DFT results

| Compound | Space group | System | Theory | Remark | Result |
|---|---|---|---|---|---|
| CoPt4Ni4 | I4/mmm | (100) surface, 7.9 Å film | PBEsol | - | density of electronic states g(E) within roughly 0.2 eV on either side of the Fermi level 1.497 states/eV per atom; electron spin polarization in an energy window around E<sub>F</sub> -67.72 %; maximum spin magnetic moment on a single atom 2.020 μ_B |
| ZrAg<sub>2</sub> | I4/mmm, tetragonal | tantalum-on-zirconium substitution, site fraction 1/9 | BEEF-vdW | doubtful: it includes the strain energy of another functional's geometry | substitutional energy 1.8 eV |
| K2Hg2SO3Cl4 | P21/m | In substituting for Hg (next to 2 Cl), 1 in 4 | PBEsol | - | substitutional energy -0.4 eV |
| ordered PbSe<sub>0.75</sub>Te<sub>0.25</sub> | C2/m, monoclinic | neutral selenium on the lead site (site 5 of 5), 32-site supercell, all Δμ = 0 relative to the elemental phases | MACE-MPA-0 (machine-learned potential) | - | E<sub>form</sub> 1.7 eV |